Calculated properties

| Compound | Case | Method | Remark | Core-level Ga 2p binding-energy shift (relative to its element's mean in the defect-free film) [eV] |
|---|---|---|---|---|
| amorphous 3:2:1 indium-gallium-zinc oxide | Ga atom (with a share of the trapped electrons; neighbours O at 1.85, 1.89 and 1.92 Å; nearest metal In at 2.69 Å; 1.4 Å from the defect) at an O vacancy (charge 0; the missing O was bonded to 3 In and 1 Ga; nearest metals Ga at 1.4 Å, In at 1.8 Å, In at 2.3 Å, In at 2.9 Å and Ga at 3.7 Å) | r2SCAN ΔSCF | not checked against measurements; a learned potential made the glass; the structure isn't a minimum in HSE06 | -0.52 |